Computed values

Y3Au4Si4 (No. 71) by LDA (remark: doubtful: it includes the strain energy of another functional's geometry) => formation energy -0.8 eV/atom
SrRhZn (No. 62) by r²SCAN+D3(BJ)-ATM => formation energy -0.4 eV/atom
LaAlPbGe (No. 156) by LDA => formation energy -0.4 eV/atom
In3Al3Se2Te4 (No. 8) by r2SCAN (remark: doubtful: it includes the strain energy of another functional's geometry) => formation energy -0.5 eV/atom
MgAlScCd (No. 139) by LDA (remark: doubtful: it includes the strain energy of another functional's geometry) => formation energy -0.2 eV/atom
BaSrSi (No. 62) by PBEsol => formation energy -0.4 eV/atom
ordered W0.25Mo0.75SeTe (No. 8) by rVV10 => formation energy -0.3 eV/atom
Sc3ZnGa3Ge2 (No. 189) by r2SCAN => formation energy -0.6 eV/atom
Ti4SnC2P (No. 187) by PBEsol => formation energy -1.0 eV/atom
Ru2RhAl3 (No. 123) by r²SCAN+D3(BJ) => formation energy -0.9 eV/atom
MgHf2Ir3 (No. 123) by MS0 (remark: doubtful: it includes the strain energy of another functional's geometry) => formation energy -0.8 eV/atom
Nb3Mo5 (No. 229) by SCAN+rVV10 => formation energy -0.1 eV/atom
Pt2CuIn (No. 139) by r2SCAN => formation energy -0.4 eV/atom
Fe2NiPt4In (No. 69) by HSE06 (remark: doubtful: it includes the strain energy of another functional's geometry) => formation energy -0.5 eV/atom
La6Ni4N6Sb3P (No. 38) by r2SCAN => formation energy -1.0 eV/atom
SrCo2GeN (Cmcm) by PBEsol => formation energy -0.5 eV/atom